Q: What does PBEsol give for Lu4Te3S3O (C2, No. 5) (remark: doubtful: the result may have an error that comes from the set-up or the analysis)?
A: The reflectivity at 589 nm is 30.80 %.

Q: What does optB88-vdW give for the Cd_In defect (2-fold site) in In2SnBi2 intermetallic (C2/m, No. 12) (1 in every 12 substituted) (remark: doubtful)?
A: The density of states N(E) averaged over approximately E_F ± 0.4 eV is 0.453 states/eV per atom.